| formula | system | theory | remark | result |
|---|---|---|---|---|
| amorphous SiO2 with 4.1 F per nm² | C atom (in C4H8O; bonded to 2 H and 2 C; one of 2 alike) of reacted butanal (inserted into a surface Si-O bond), coverage 0.69 per nm² | HSE06 ΔSCF on r2SCAN+rVV10 geometries | not checked against measurements; one small patch, and a learned potential made the glass; the surface is metastable, as it has a lower form; other products may be lower | core-level C 1s binding-energy shift (relative to C bonded to 2 H and 2 C in gaseous butanal, a mean over 2 such atoms) -0.65 eV |
| NH2- and NH-covered beta-phase Si3N4(0001) (6.0 and 6.0 per nm², respectively) | C atom (in a molecule with no bond to the surface; bonded to 2 H and 2 C) of intact adsorbed EtCOOH, at a coverage of 0.67/nm² | HSE06 ΔSCF on r2SCAN+rVV10 geometries | not checked against measurements | core-level C 1s binding-energy shift (relative to C bonded to 2 H and 2 C in gaseous EtCOOH) -1.85 eV |
| OH-terminated amorphous Al2O3 (7.2 OH nm⁻²) | C atom (in C12H33N4Zr; bonded to 3 H and N; one of 4 alike) of reacted Zr(NEtMe)4 (turned into C12H33N4Zr (with H from the slab, on O)), at a coverage of 0.45/nm² | HSE06 ΔSCF on r2SCAN+rVV10 geometries | not checked against measurements; one small patch, and a learned potential made the glass; the surface is metastable, as it has a lower form; other products may be lower | ΔEB C 1s relative to Zr(NEtMe)4 in the gas phase, C with 3 H and N neighbours, averaged over 4 atoms 0.06 eV |
| monoclinic HfO2(001) after fluorination, with 7.6 F atoms/nm² in bridge sites | C atom (bonded to 3 H and N; one of 2 alike) of intact adsorbed SiMe3(NMe2), at a coverage of 0.95/nm² | r2SCAN ΔSCF on r2SCAN+rVV10 geometries | not checked against measurements; one of several forms of this termination; the surface is metastable, as it has a lower form | ΔEB(C 1s) relative to C bound to one N and 3 H in gaseous (CH3)3SiN(CH3)2 -0.25 eV; initial-state shift ΔE_init(C 1s) relative to C bonded to 3 H and N in a free Me3SiNMe2 molecule 0.95 eV; core-hole screening contribution to the C 1s BE shift with respect to C bonded to 3 H and one N in the free Me3SiNMe2 molecule -1.20 eV |
| SiO2 on (11-20)-oriented SiC (4H polytype) | C atom (bonded to 3 Si at 1.78 to 1.81 Å; 2.0 Å from the defect's centre; 5.4 Å into the 4H-SiC from the interface) at a Si vacancy (charge -2; spin moment 2 μB; 3.8 Å into the 4H-SiC from the interface) in a stack | r2SCAN ΔSCF on HSE06 geometries | atoms' shifts narrowly missed their lab check; one small model of the interface; the mean of any spin-split line | C 1s binding energy shift with respect to the same atom without the defect -2.53 eV |